## ScAlZrO5 [Pbam, no. 55], NSP calculation
r2SCAN+U results
ρ: 4.55 g/cm3

## Mo5N4 [Pmmn]
r²SCAN results
volume per atom: 10.7 A^3/atom

## Pd3H2 [Immm, no. 71]
r²SCAN results
ρ: 10.76 g/cm3
ΔE vs. competing phases: 36 meV per atom
cohesive energy per atom: 3.45 eV atom⁻¹
density of states at the Fermi level: 0.28 per eV per atom

## LaNb3Te3O18 [P-3m1, no. 164]
GGA-PBEsol results
net spin moment: 0.00 μB/atom